DFT results

Calculations on K2NaTlF6 [Fm-3m] with DFT-r2SCAN (remark: has imaginary modes) yield an electronic permittivity of 2.10, a refractive index of 1.45, a birefringence of 0.000, a reflectance below the gap of 0.034, an electronic polarisability of 10.5 Å³ per formula unit and a highest polar longitudinal frequency of 503 cm-1.
Calculations on Ba3LaBiS6 [R-3c] with r2SCAN+rVV10 yield a highest phonon frequency of 297 cm-1, a mean phonon frequency of 144 cm-1, a Debye temperature of the mean phonon frequency of 275 K, a widest phonon gap of 0 cm-1, a zero point energy of 26.7 meV/atom and an isochoric specific heat at 298 K of 0.275 J/(g K).
Calculations on Si3As4 [P-43m] (temperature: 600 K) with DFT-r2SCAN yield a lattice thermal conductivity of 9.6 W/(m K), an isotopically pure lattice thermal conductivity of 9.6 W/(m K), a lattice thermal conductivity in 100 nm grains of 6.2 W/(m K), a lattice thermal diffusivity of 5.2 mm²/s, an isochoric heat capacity of 1.86 MJ/(m³ K) and a heat capacity weighted anharmonic linewidth percent of frequency of 1.0.
Calculations on half-Heusler LuNiBi with HSE06 with spin–orbit coupling yield a undoped conductivity over relaxation time (300 K) of 0.66 ×10¹⁸ per Ω m s, a undoped conductivity over relaxation time (600 K) of 3.5 ×10¹⁸ per Ω m s and a undoped conductivity over relaxation time (900 K) of 7.8 ×10¹⁸ per Ω m s.
With DFT-r2SCAN, we obtain for Tm2NiAs2 [P6_3/mmc] a nearest neighbours (Ni–As) of 2.33 Å and a nearest neighbours (Tm–As) of 2.85 Å.
With PBEsol on HSE06 bands with spin–orbit coupling, we obtain for p-type transport in InAl2N3 [Cmc2_1] (remark: Along at least one direction, the mobility isn't converged) an effective density of states at 300 K of 7.5 ×10¹⁹ per cm³, a modelled Seebeck coefficient at 1e18 per cm3 at 300 K of 590 μV/K, a modelled highest power factor at 300 K of 16 μW/(cm K²), an electronic permittivity of 4.80, a static permittivity of 9.5 and a highest phonon energy of 105 meV.
With DFT-r2SCAN, we obtain for EuTiO3Cl [C2/m] (temperature: 600 K) a lattice thermal conductivity within one 100 nm grain (a) of 1.8 W/(m K), a lattice thermal conductivity within one 100 nm grain (b) of 2.7 W/(m K) and a lattice thermal conductivity within one 100 nm grain (c) of 1.0 W/(m K).
With HSE06 with spin–orbit coupling, we obtain for p-type transport in Rb2Pt3S4 [Fmmm] a Seebeck coefficient at 300 K (doping 1e+18 per cm³) of 502 μV/K, a Seebeck coefficient at 300 K (doping 1e+19 per cm³) of 307 μV/K, a Seebeck coefficient at 300 K (doping 1e+20 per cm³) of 135 μV/K and a Seebeck coefficient at 300 K (doping 1e+21 per cm³) of 62 μV/K.
Calculations on ZnInGaSeS3 [P1] with DFT-r2SCAN yield a highest phonon frequency of 369 cm-1, a highest longitudinal phonon frequency at gamma of 369 cm-1, a mean phonon frequency of 197 cm-1, a Debye temperature of the mean phonon frequency of 377 K, a widest phonon gap of 30 cm-1 and a zero point energy of 36.6 meV/atom.
Calculations on Na2GeTeO6 [P-31c] (temperature: 600 K) with DFT-r2SCAN yield a median speed (heat carriers along the worst direction) of 2.1 km/s and a median lifetime (heat carriers along the worst direction) of 4.7 ps.
With DFT-r2SCAN, we obtain for ZnS [P63mc] (at 600 K) a lattice thermal conductivity of 11 W/(m K), an isotopically pure lattice thermal conductivity of 11 W/(m K), a lattice thermal conductivity in 100 nm grains of 5.7 W/(m K), a lattice thermal diffusivity of 5.2 mm²/s, an isochoric heat capacity of 2.06 MJ/(m³ K) and a heat capacity weighted anharmonic linewidth percent of frequency of 4.0.
Calculations on CaPdTeO6 [P-31c] with DFT-r2SCAN yield a static dielectric constant of 9.8.